{"formula": "PtFe2", "sg": "Pnma", "xc": "GGA-PBEsol", "near-Fermi-level density of states (DOS, window half-width ≈ 0.4 eV) [states/eV per atom]": 1.031, "spin polarization around the Fermi energy [%]": -29.96, "maximum atom-resolved spin moment [μB]": 2.742}
{"formula": "InGeGaTe3", "sg": "P3m1", "case": "substitutional Zn impurity at the Ga site (Zn(Ga)), 1 of 4 replaced", "xc": "r2SCAN+SOC", "near-Fermi-level density of states (DOS, window half-width ≈ 0.4 eV) [states/eV per atom]": 0.346}
{"formula": "Hf6TiN7", "sg": "I4/mmm", "xc": "r2SCAN+D3(BJ)-ATM", "near-Fermi-level density of states (DOS, window half-width ≈ 0.4 eV) [states/eV per atom]": 0.324}
{"formula": "L21 AlFeCo2", "case": "substitutional Ag impurity at the Co site (Ag(Co)), 25% Ag doping", "xc": "GGA-PBEsol", "near-Fermi-level density of states (DOS, window half-width ≈ 0.4 eV) [states/eV per atom]": 0.721, "spin polarization around the Fermi energy [%]": -47.39, "net spin magnetisation per cell [μB]": 9.156, "maximum atom-resolved spin moment [μB]": 2.721}
{"formula": "V5Se2S2", "sg": "C2/m", "case": "(001) slab, 12.9 Å slab", "xc": "DFT-LDA", "remark": "doubtful: it includes the strain energy of another functional's geometry", "γ_surf [J/m2]": 0.94}
{"formula": "AlInPSb", "sg": "P21/m", "case": "neutral antisite P on the Sb sublattice (P(Sb)), 32-site supercell, all Δμ = 0 relative to the elemental phases", "xc": "r2SCAN meta-GGA", "ΔEf [eV]": -0.32}
{"formula": "Ga3TeSeS", "case": "substitutional Al impurity at the Ga site (Al(Ga)) (next to 1 Ga, 1 S and 2 Te) in a sheet, 16.7% Al doping", "xc": "HSE06 hybrid DFT", "calculated largest spacing between adjacent energy levels near the Fermi level [eV]": 2.346, "calculated HOMO-LUMO energy gap ΔEHL [eV]": 2.346}
{"formula": "Al2IrCoO8", "sg": "Immm", "xc": "GGA-PBEsol", "net magnetic moment μ [μ_B/atom]": 0.03}